With PET-OMat-S (machine-learned potential), we obtain for Al₂Ga₃P₂As₃ (R3m, #160) a formation enthalpy of -0.44 eV atom⁻¹.

With DFT-PBE, we obtain for tetragonal SrTiO3 (I4/mcm) a formation enthalpy of -3.15 eV atom⁻¹. In experiments on SrTiO3 (Pm-3m), the formation enthalpy is -1672.4 kJ/mol (298 K).